Computed values

amorphous oxide of Ga and Zn in the atomic ratio 1:5, Zn atom (bonded to 5 O; 3.73 Å from the defect) at an O vacancy (charge 0; the missing O was bonded to 2 Ga and 1 Zn; nearest metals Ga at 1.3 Å, Ga at 1.5 Å, Zn at 2.6 Å, Zn at 3.1 Å and Zn at 3.1 Å) by HSE06 on r2SCAN geometries (remark: such values missed their lab check; a learned potential made the glass) => C_Q(⁶⁷Zn) 28.9 MHz
amorphous oxide of In and Zn in the atomic ratio 1:2, Zn atom (neighbours O at 1.99, 2.00 and 2.00 Å; H at 1.74 Å; nearest metal Zn at 2.91 Å; 1.74 Å from the defect) at an O vacancy holding one H (charge +1; as H on metal; the missing O was bonded to 2 In and 2 Zn; nearest metals Zn at 1.9 Å, In at 2.1 Å, In at 2.2 Å, Zn at 2.7 Å and Zn at 3.4 Å) by r2SCAN (remark: such values missed their lab check; a learned potential made the glass; includes a lasting rearrangement of the glass) => C_Q(⁶⁷Zn) -15.1 MHz, EFG tensor asymmetry 0.81
amorphous oxide of In and Zn in the atomic ratio 1:5, Zn atom (bonded to 4 O; 3.63 Å from the defect) at interstitial H (charge -1; as H on metal; nearest metals Zn at 1.6 Å, Zn at 1.7 Å, Zn at 2.4 Å, Zn at 2.5 Å and In at 3.1 Å) by LAK on r2SCAN geometries (remark: such values missed their lab check; a learned potential made the glass; usually not the lowest form at this charge) => C_Q(⁶⁷Zn) -17.1 MHz